DFT results

H interstitial in an amorphous In-Sn mixed oxide (In:Sn = 9:1 by moles of metal), structure 6, 153 atoms per cell by DD-PBE0 (remark: a learned potential made the glass; the activation energy is too high, to judge by measurements on In-Ga-Zn oxides) => effective long-range hopping barrier with the deepest site as energy zero, charge +1 1.47 eV
interstitial hydrogen in amorphous indium tin zinc oxide (In:Sn:Zn = 4:1:1), structure 5, 150 atoms per cell by DD-PBE0 (remark: a learned potential made the glass; the activation energy is too high, to judge by measurements on In-Ga-Zn oxides) => effective long-range hopping barrier with the deepest site as energy zero, charge +1 1.42 eV
interstitial hydrogen in amorphous indium tungsten zinc oxide (In:W:Zn = 3:1:2), structure 2, 155 atoms per cell by r²SCAN (remark: a learned potential made the glass; the activation energy is too high, to judge by measurements on In-Ga-Zn oxides) => effective long-range hopping barrier with the deepest site as energy zero, charge +1 1.10 eV
interstitial hydrogen in amorphous indium gallium zinc oxide (In:Ga:Zn = 10:1:1), structure 7, 177 atoms per cell by HSE (remark: a learned potential made the glass; the activation energy is too high, to judge by measurements) => effective long-range hopping barrier with the deepest site as energy zero, charge +1 1.26 eV